Computed values

Within DFT (PBEsol), rhenium cobalt boride (ReCoB) [No. 62] (remark: not checked against measurements; the lattice has imaginary phonons at 295 K in one or more functionals) is found to have a ρλ along the a axis at constant λ of 23.4 ×10⁻¹⁶ Ω m², a ρ₀λ product along b (constant mean free path approximation) of 8.65 ×10⁻¹⁶ Ω m², a product of bulk resistivity and electron mean free path for current along c, with constant mean free path of 18.5 ×10⁻¹⁶ Ω m² and a ρλ averaged over directions at constant λ of 14.1 ×10⁻¹⁶ Ω m².

Within r2SCAN meta-GGA, hafnium osmium phosphide (HfOsP) [No. 189] (remark: not checked against measurements; the phonons aren't converged; the lattice has imaginary phonons at 295 K in one or more functionals) is found to have a ρλ along the a axis at constant λ of 30.5 ×10⁻¹⁶ Ω m², a product of bulk resistivity and electron mean free path for current along c, with constant mean free path of 8.14 ×10⁻¹⁶ Ω m² and a ρλ averaged over directions at constant λ of 15.9 ×10⁻¹⁶ Ω m².